First-principles data

r²SCAN run on an extra O atom in amorphous Ti42Si8N50, mean over cells (remark: not checked against measurements; a learned potential made the glass) finished: zero-point correction to the solution energy at the most stable site (from triplet O2 gas) = 0.04 eV